According to harmonic transition-state theory on RPBE//rev-vdW-DF2, the reaction Ru(Cp)* + O* → Ru(cyclo[CCHCHCHCH])* + OH* on Ru(10-11) (remark: an adsorbate's ring lies on the surface, and has nearly left its metal) has a common logarithm of the rate constant of the back reaction in s⁻¹ per site, at 300 °C and unit coverages of 6.4.
At the HSE06 on r²SCAN geometries level, CdTe (F-43m) with Cl on 3.12% of the Te sites (4.5×10²⁰ cm⁻³) (periodic array of neutral dopants, at the undoped r2SCAN+rVV10 lattice, no spin-orbit coupling) (remark: this method missed its lab check) shows a calculated band gap change of the undoped host at the same electron concentration in a jellium background of -0.048 eV.
According to r²SCAN, an ordered alloy with Si on 1 of 8 N sites in AlN (P63mc) (wurtzite structure, neutral Al8N7Si cell of symmetry P3m1, in tension along [0001], other stresses relaxed) has a μ_tot (per 16-atom cell, 10% tensile strain) of 0.62 Bohr magnetons, a μ_tot (per 16-atom cell, 10.6% tensile strain) of 0.62 Bohr magnetons and a μ_tot (per 16-atom cell, 11.2% tensile strain) of 0.62 Bohr magnetons.
At the rev-vdW-DF2 level, an ordered monolayer of the aminosilane C11H19NSi (O-H* + R-SiMe2(NMe2) → O-SiMe2R* + HNMe2, R = benzyl) on β-Si₃N₄(0001) substrate with 6.0 OH sites/nm² and 6.0 NH sites/nm² (2 molecules per nm², 1 per cell) (remark: this kind of calculation missed its lab check) shows a monolayer thickness (top atom of the uncoated surface to top atom of the molecules, excluding H) of 5.5 Å.
At the r²SCAN+rVV10 on rescaled rev-vdW-DF2 geometries level, substitutional Si replacing one N atom at a depth of 4.3 Å beneath the TiN(100) surface (remark: the same calculation in rev-vdW-DF2 missed its lab check on pure metals; run without spin, though it may be magnetic) shows a defect formation energy of substitutional Si at N site, referenced to elemental solid Si and gaseous NH₃ minus 3/2 H₂ of 6.33 eV.
According to r²SCAN+rVV10, the TiN/o-ZrO₂/TiN stack in short circuit ((001)-oriented Pca2_1 film, Ti-terminated (111) electrodes) (8 cation planes thick, rock-salt TiN strained to fit the film, abrupt single-domain model, polarization counted from cubic fluorite, with 1/2 F added for each outermost cation at its top interface, polarized away from the top interface) (remark: not checked against measurements; a band edge is near the Fermi level in r2SCAN+rVV10, so carriers may spill into the film) has an out-of-plane zero-field polarization of the structure at the film center, relative to cubic fluorite of 47.8 μC cm⁻² and an electric displacement field at the center of the film of 46.4 μC cm⁻².
According to harmonic transition-state theory on optB88-vdW//rev-vdW-DF2, the reaction HCOOH* + F* → HCOO* + HF* on Ir(211) precovered with 12.8 F per nm² (1.09 nm² cell) (remark: the same calculation in rev-vdW-DF2 missed its lab check on clean surfaces' barriers; the layer rearranges into a higher form than its reference, and a lower one may exist; an adsorbed state may be short-lived) has a common logarithm of the rate constant of the back reaction in s⁻¹ per site, at 300 °C and unit coverages of 7.4.
At the transition-state theory with Eckart tunneling on PBE0-D3(BJ)//ωB97X-D3(BJ) level, the gas-phase protolysis YCp3 + HCOOH → Y(HCOO)Cp2 + CpH (remark: the same calculation in ωB97M-V missed its lab check on rates; overstated, as the saddle lies below the reactants) shows a base-10 logarithm of the limiting high-pressure rate constant k_∞ in cm³ molecule⁻¹ s⁻¹ at 100 °C of -10.5, a base-10 logarithm of the limiting high-pressure rate constant k_∞ in cm³ molecule⁻¹ s⁻¹ at 200 °C of -11.3, a base-10 logarithm of the limiting high-pressure rate constant k_∞ in cm³ molecule⁻¹ s⁻¹ at 300 °C of -11.8 and a base-10 logarithm of the limiting high-pressure rate constant k_∞ in cm³ molecule⁻¹ s⁻¹ at 400 °C of -12.1.